DFT results

We ran RPBE on rescaled r2SCAN geometries on a free-standing 0.54 nm thick (010) film of orthorhombic PtSi [Pnma, #62] (3 atomic layers) (remark: not checked against measurements) and found that its energy per atom relative to the bulk crystal at 0 K is 0.435 eV per atom and its (E − E_bulk)/A at 0 K (A the nominal surface area) is 1.22 J m⁻².

When the gas-phase ion-pair formation e⁻ + RuCl(NH2) → RuCl⁺ + NH2⁻ + e⁻ is calculated with CCSD(T)//ωB97X-D3(BJ) (remark: not checked against measurements), the 0 K thermochemical threshold energy is 10.59 eV.

When the reaction O-H* + HfCp(NMe2)3 → O-Hf(C5H5)(NMe2)2* + HNMe2 (HfCp(NMe2)3 = (cyclopentadienyl)tris(dimethylamido)hafnium) at a full inhibitor layer of hexafluoroacetylacetone (enol) (bound by Hhfac + OH* → C5HO2F6* + H2O; 2.5 per nm²) on amorphous HfO2 with 6.7 OH/nm² (1.19 nm² cell) is calculated with HSE06-D3(BJ)//r2SCAN+rVV10 (remark: not checked against measurements; from a constrained structure, not a true saddle; one patch of a glass that a learned potential made), the transition-state energy relative to the separated reactants is 4.38 eV, the E_a from the adsorbed state is 5.00 eV and the ΔE_TS, inhibited minus uninhibited surface, each at its best site is 6.13 eV.

We ran r²SCAN on an O atom (bonded to 3 In and 1 Ga at 1.96 to 2.31 Å) in amorphous mixed oxide of indium, gallium and zinc in the atomic proportions 2:2:1 (defect-free, quenched sample 1) (remark: such values missed their lab check; a learned potential made the glass) and found that its nuclear quadrupole coupling constant C_Q of ¹⁷O is -2.16 MHz and its electric-field-gradient (EFG) asymmetry η is 0.62.

We ran r²SCAN on a Ga atom (bonded to 4 O; 3.39 Å from the defect) at an O vacancy (charge +2; the missing O was bonded to 3 Ga; nearest metals Ga at 2.1 Å, Ga at 2.6 Å, Ga at 2.7 Å, Ga at 3.1 Å and Ga at 3.4 Å) in amorphous indium gallium oxide with an atomic In:Ga ratio of 1:5 (remark: such values missed their lab check; a learned potential made the glass; includes a lasting rearrangement of the glass) and found that its NQCC C_Q for Ga-71 is 15.4 MHz and its electric-field-gradient (EFG) asymmetry η is 0.79.

We ran LAK ΔSCF on r2SCAN geometries on an O atom (bonded to 1 Ti at 1.95 Å and 2 Hf at 2.12 to 2.21 Å; 3.1 Å from the defect's centre; 2.1 Å into the monoclinic HfO2(010) from the electrode's outer plane) at C on N's site (in the electrode's outer plane) in a stack of monoclinic HfO2(010) between TiN(001) electrodes with 3.7 more O per nm² (remark: atoms' shifts narrowly missed their lab check; one small model of the interface; the oxide's binding energies are probably too high) and found that its O 1s binding energy relative to the Fermi level, calibrated to one measured line is 530.33 eV.

We ran ωB97M-V//ωB97X-D3(BJ) on the gas-phase reaction Al(CH3CH(CH3)O)(CH3)2 + cyclo[NHSiH2NHSiH2] → Al(NHSiH2NHSiH2CH3)(CH3CH(CH3)O)(CH3) (second reactant: a molecular model of a silazane ring of two Si; surface modeled: silicon nitride) (remark: not checked against measurements; a structure keeps a stray imaginary mode) and found that its enthalpy of activation at 298 K (singlet pathway, from separated reactants) is -26.3 kJ mol⁻¹.

When FeCl⁺ → Cl⁺ + Fe (gas phase) is calculated with ωB97M-V//ωB97X-D3(BJ) (remark: not checked against measurements), the dissociation energy D_0 is 8.50 eV.